At the DD-r2SCAN + one-dimensional multiphonon theory with HSE06 coupling level, Hf-site Li in m-HfO2 (spin state with total moment 3 μB for defect charge +2 and 2 μB for defect charge +1) (remark: the same atoms are lower as another defect; the spin is unsure; the host also self-traps holes; from an extrapolated curve; such values missed their lab check badly, and real capture can be far faster) shows a direct multiphonon capture cross-section at 300 K (hole capture at charge +1) of 6.9e-17 cm². At the r2SCAN+rVV10 on rev-vdW-DF2 geometries level, an ordered monolayer of the thiol C11H22S (R-SH → RS* + H*, R = undec-10-enyl, H* on a surface anion) on bare m-WO3(001) surface (remark: this kind of calculation missed its lab check; at one density or more, protons moved, so the layer isn't quite the equation's product) shows a packing density with the lowest energy per molecule (out of 1.84 and 3.69) of 3.69 molecules/nm². According to rev-vdW-DF2//r2SCAN+rVV10, the reaction [C2H5O]* + Mo(NtBu)2(NMe2)2 → NMe2* + [C2H5O]Mo(NtBu)2(NMe2) (Mo(NtBu)2(NMe2)2 = bis(tert-butylimido)bis(dimethylamido)molybdenum) at a full inhibitor layer of ethanol (bound by EtOH → C2H5O* + ½ H2; 6.7 per nm²), less one molecule per cell, on clean (110) surface of tungsten (simulation cell cross-section 1.48 nm²) (remark: not checked against measurements; a higher saddle may lie on the way; an inhibitor lifts off the surface, over an unknown barrier; an unconfirmed saddle; the reference layer relaxed to a lower form) has a transition-state energy (relative to the separated reactants) of 2.68 eV and an activation barrier (from the adsorbed state) of 3.38 eV. According to r2SCAN+rVV10, the reaction SiH2(g) → SiH2* (addition to dangling bonds; the Si atom bridges the two sites) at two neighbouring rebonded atoms at a step's foot (bare Si and bare Si) on clean Si(001)-2×1 with rebonded SB steps (4.73 nm² cell) (remark: this method missed its lab check on barriers; no saddle was found; the steps were kept buckled, though a level form with spins is lower in some methods) has an activation barrier (from the start of the path) of 0.00 eV. According to r2SCAN + transition-state theory with r2SCAN vibrations, TiSi in Pnma, orthorhombic (exactly stoichiometric) (remark: this method missed its lab check on diffusion in compounds; leaves out a mechanism that could be faster; a lower path may exist) has a Arrhenius activation energy at 300 °C of the net-transport (not tracer) diffusivity of whole formula units (along b) of 5.14 eV, a log10 of the net-transport (not tracer) diffusivity of whole formula units in cm²/s at 100 °C (along b) of -69.0, a log10 of the net-transport (not tracer) diffusivity of whole formula units in cm²/s at 300 °C (along b) of -44.8, a log10 of the net-transport (not tracer) diffusivity of whole formula units in cm²/s at 400 °C (along b) of -38.1, a prefactor of the net-transport (not tracer) diffusivity of whole formula units (along b) of 2 cm²/s and an activation volume of the net-transport (not tracer) diffusivity of whole formula units (along b) of 1.42 atomic volumes. According to rev-vdW-DF2, SiH2I2 adsorbed on Ru/Si-terminated CsCl-type RuSi(110) has a zero-point energy change on adsorption of -0.06 eV, a net Bader charge on the adsorbate of 0.00 e, a work function change on adsorption (one adsorbate per 0.97 nm²) of -0.02 eV and a highest harmonic wavenumber of the adsorbate of 1747 cm-1. At the ωB97M-V//ωB97X-D3(BJ) level, the gas-phase dissociative electron attachment e⁻ + CuF(NH2) → Cu(NH2)⁻ + F (remark: not checked against measurements; the double hybrid and the other functionals disagree) shows a thermochemical threshold energy at 0 K of 3.60 eV. According to r2SCAN+rVV10, Cu(111)-supported Ir4 cluster (minimum-energy surface-parallel geometry) has a shortest Ir-Ir distance within the cluster of 2.40 Å, a shortest distance to a surface Cu atom of 2.49 Å, a net Bader charge on the cluster of -0.73 e, a net Hirshfeld spin moment on the cluster of 3.6 μB and an adhesion energy against the free cluster frozen in this shape (positive if bound) of 9.64 eV. According to r2SCAN+rVV10, Ce-substituted Pca2₁ HfO2, 6.25% of cation sites (Hf30Ce2O64 SQS (one configuration), (001) film, in-plane strain +2% biaxial, single domain, long axis labelled 1, polarization axis labelled 3 with its sense taken from the fluorite parent) (remark: not checked against measurements) has a piezoelectric constant d33,f of a clamped film (along its normal) of -5.96 pm/V. According to HSE06 on r2SCAN geometries, an O atom (neighbours Ga at 1.88 Å (which has 5 O), Ga at 1.90 Å (5 O), Ga at 1.95 Å (5 O); H at 2.21 Å; 2.21 Å from the defect) at interstitial H (charge 0; as H on metal; nearest metals Ga at 1.8 Å, Ga at 2.5 Å, Ga at 2.5 Å, Ga at 2.8 Å and Ga at 3.0 Å) in amorphous Ga2O3 (remark: a learned potential made the glass; this form is never the stable one in HSE06) has an isotropic ¹⁷O hyperfine coupling of -42.9 MHz, a principal ¹⁷O hyperfine value (smallest in size) of -32.0 MHz, a principal ¹⁷O hyperfine value (middle in size) of -32.4 MHz and a principal ¹⁷O hyperfine value (largest in size) of -64.3 MHz. At the B2GP-PLYP-D3(BJ)//ωB97X-D3(BJ) level, the gas-phase dissociative ionization e⁻ + IrMe(CO)3 → Ir(CO)3 + CH3⁺ + 2 e⁻ (remark: not checked against measurements) shows a thermochemical threshold energy at 0 K of 12.60 eV. At the r2SCAN+rVV10//rev-vdW-DF2 level, surface-bound C2H4 on aluminum-terminated Al3Ti(110) (remark: the same calculation in rev-vdW-DF2 missed its lab check on binding energies) shows a harmonic free energy of adsorption at 10 Pa (200 °C) of 0.69 eV, a harmonic free energy of adsorption at 10 Pa (300 °C) of 0.95 eV and a harmonic free energy of adsorption at 10 Pa (400 °C) of 1.20 eV. At the PBEsol ΔSCF on HSE06 geometries level, the mean line of the regular O atoms inside the amorphous SiO2 in a stack of SiO2/Si(111) (remark: one small model of the interface) shows a core-level O 1s binding energy (from the valence band maximum of Si, calibrated to one measured line) of 532.66 eV. According to r2SCAN+rVV10 with HSE06 band edges, W-site Ca in 2H-WS2 (growth conditions chosen to minimise the dopant's formation energy, chemical potentials of -4.95 eV (Ca) and -2.74 eV (W) referenced to the elements) (remark: an unsure finite-size correction; not checked against measurements) has a formation energy with Fermi level at valence band top (charge -3) of 7.61 eV. At the ωB97M-V//ωB97X-D3(BJ) level, the gas-phase dissociation GaMe2(StBu)⁻ → GaMe2⁻ + StBu (remark: not checked against measurements) shows a dissociation energy at 0 K of 2.79 eV. According to harmonic transition-state theory on RPBE//rev-vdW-DF2, the dissociation of SiCl3N(C(CH3)(NCH3))(CH3)* into Me-amd* and SiCl3* on the Ni-terminated δ-Ni2Si(100) surface (axes b < a < c) (Me-amd: N,N'-dimethylacetamidinate) (remark: DFT didn't follow the whole path; further bonds break past the saddle) has a log10 of the backward rate constant in s⁻¹ (300 °C, per site at unit coverages) of -4.0 and a log10 of the reaction probability per collision from the gas (300 °C) of -15.5.